DFT-PBEsol run on silicon atom replacing nickel at the Σ3 [11̄0](111) symmetric tilt grain boundary in NiAl of CsCl type, solute concentration at the boundary of 1 atom/0.57 nm² (remark: not checked against measurements) finished: Δ(2γ_int) per solute atom in the Rice-Wang model, solute in the as-cleaved position (negative = embrittling) = -0.81 eV
RPBE run on Mn at the fcc Cu Σ13 (431)[1̄11] symmetric tilt boundary, solute concentration at the boundary of 1 atom/0.98 nm² (remark: only its sign in r2SCAN was checked against measurements) finished: Δ(2γ_int) per solute atom in the Rice-Wang model, solute in the as-cleaved position (negative = embrittling) = 0.29 eV
RPBE run on tungsten at the coincidence-lattice interface of molybdenum (110) with the titanium-terminated (111) face of TiN, interfacial solute density of one atom per 0.98 nm², 14:13 surface cells in coincidence at 0.8°, TiN side strained by 0.2% and -2.7% (remark: the same calculation in r2SCAN missed its lab check; an idealized interface, with no sites tried inside the TiN) finished: solute-induced change in the work of separation per solute atom in the Rice-Wang model, solute on the Mo side after fracture (negative = embrittling) = 0.01 eV
DFT-r2SCAN run on H solute at the Σ7(321)[1̄11] STGB of fcc Ir, solute concentration at the boundary of 1 atom/0.83 nm² (remark: only its sign was checked against measurements) finished: change in Griffith work of interfacial separation per solute atom (Rice-Wang, negative if embrittling), solute at the energetically preferred site on either fracture surface = -1.16 eV, Δ(2γ_int), solute at its most stable site on either fracture surface = -0.22 J m⁻²
DFT-PBEsol run on Co substituting for Cu at the Σ5 (310)[001] symmetric tilt grain boundary in θ-CuAl2, one solute atom per 0.91 nm² (remark: not checked against measurements) finished: change in Griffith work of interfacial separation per solute atom (Rice-Wang, negative if embrittling), solute at the energetically preferred site on either fracture surface = 0.03 eV
DFT-PBEsol run on molybdenum at the coincidence-lattice interface of ruthenium (0001) with the titanium-terminated (111) face of TiN, interfacial solute density of one atom per 1.01 nm², 16:13 surface cells in coincidence at 13.9°, TiN side strained by 0.3% and 0.3% (remark: the same calculation in r2SCAN missed its lab check; an idealized interface, with no sites tried inside the TiN; the conductor would break within itself first) finished: Δ(2γ_int) per solute atom in the Rice-Wang model, solute on the TiN fracture surface (negative = embrittling) = 2.50 eV
DFT-PBEsol run on N interstitial located at the Sigma 11 (113)[11̄0] symmetric tilt boundary in fluorite NiSi₂, solute concentration at the boundary of 1 atom/0.72 nm² (remark: not checked against measurements) finished: Δ(2γ_int) per solute atom in the Rice-Wang model, solute in the as-cleaved position (negative = embrittling) = -0.52 eV
RPBE run on C-segregated Cu(001)/TiN(001) coincidence interface, interfacial solute density of one atom per 0.83 nm², 13:9 surface cells in coincidence at 33.7°, TiN side strained by 1.5% and 1.5% (remark: the same calculation in r2SCAN missed its lab check; an idealized interface, with no sites tried inside the TiN) finished: Δ(2γ_int) per solute atom in the Rice-Wang model, solute on the TiN fracture surface (negative = embrittling) = 0.68 eV
DFT-PBEsol run on Al (fcc) sigma-9 (221)[11̄0] symmetric tilt boundary containing Cd, solute concentration at the boundary of 1 atom/0.96 nm² (remark: only its sign in r2SCAN was checked against measurements) finished: Δ(2γ_int) per solute atom in the Rice-Wang model, solute in the as-cleaved position (negative = embrittling) = -0.31 eV
RPBE run on Ag-doped Σ5 (210)[001] symmetric tilt grain boundary of bcc Mo, solute concentration at the boundary of 1 atom/0.89 nm² (remark: only its sign in r2SCAN was checked against measurements) finished: Δ(2γ_int) per solute atom in the Rice-Wang model, solute in the as-cleaved position (negative = embrittling) = -0.48 eV
DFT-r2SCAN run on interfacial Sn in the Cu(111)/SiO₂(0001) coincidence interface (crystalline SiO₂, α-quartz structure, O-terminated), interfacial solute density of one atom per 0.66 nm², 4:1 surface cells in coincidence at 0°, SiO₂ side strained by 2.8% and 2.8% (remark: this method missed its lab check; an idealized interface, with no sites tried inside the SiO2; the conductor would break within itself first; the bare oxygen-rich face may have a lower form) finished: solute-induced change in the work of separation per solute atom in the Rice-Wang model, solute on the Cu side after fracture (negative = embrittling) = -1.18 eV, Δ(2γ_int), solute on the Cu fracture surface = -0.28 J m⁻²
DFT-PBEsol run on H-segregated Ru(0001)/TaN(0001) coincidence interface, with TaN in the WC prototype and N-terminated, interfacial solute density of one atom per 1.01 nm², 16:13 surface cells in coincidence at 13.9°, TaN side strained by 2.2% and 2.2% (remark: the same calculation in r2SCAN missed its lab check; an idealized interface, with no sites tried inside the TaN; the fracture surfaces are metastable) finished: Δ(2γ_int) per solute atom in the Rice-Wang model, solute on the TaN fracture surface (negative = embrittling) = -1.36 eV
DFT-r2SCAN run on C in an interstitial site at the commensurate RuAl(110)/TiN(111) interface with N termination on the TiN side, interfacial solute density of one atom per 1.64 nm², 13:21 surface cells in coincidence at 11.3°, TiN side strained by 1.7% and -1.2% (remark: this method missed its lab check; an idealized interface, with no sites tried inside the TiN; the host has moments that may be an artifact) finished: Δ(2γ_int) per solute atom in the Rice-Wang model, solute on the RuAl fracture surface (negative = embrittling) = -0.77 eV, ΔW_sep (solute on the RuAl fracture surface) = -0.08 J m⁻²
DFT-PBEsol run on interfacial Ni in the Rh(111)/Ti-TiN(111) coincidence interface (Ti-terminated TiN), interfacial solute density of one atom per 1.00 nm², 16:13 surface cells in coincidence at 13.9°, TiN side strained by -0.4% and -0.4% (remark: the same calculation in r2SCAN missed its lab check; an idealized interface, with no sites tried inside the TiN; the conductor would break within itself first) finished: Δ(2γ_int) per solute atom in the Rice-Wang model, solute on the TiN fracture surface (negative = embrittling) = 0.31 eV
RPBE run on interstitial F at the metastable form of the coincidence interface of Al-terminated θ-CuAl2(001) with Ta-terminated WC-type TaN(0001), interfacial solute density of one atom per 1.08 nm², 3:15 surface cells in coincidence at 15°, TaN side strained by 0.1% and -3.7% (remark: the same calculation in r2SCAN missed its lab check; an idealized interface, with no sites tried inside the TaN; the clean interface may be only metastable; the conductor would break within itself first; the fracture surfaces are metastable) finished: Δ(2γ_int) per solute atom in the Rice-Wang model, solute on the CuAl₂ fracture surface (negative = embrittling) = -0.99 eV
DFT-PBEsol run on Cl at the Cu(111)/B1-TaN(111) CSL interface (Ta termination), interfacial solute density of one atom per 0.72 nm², 13:9 surface cells in coincidence at 13.9°, TaN side strained by -2.3% and -2.3% (remark: the same calculation in r2SCAN missed its lab check; an idealized interface, with no sites tried inside the TaN; the partner has distorted; the conductor would break within itself first) finished: Δ(2γ_int) per solute atom in the Rice-Wang model, solute on the TaN fracture surface (negative = embrittling) = -4.75 eV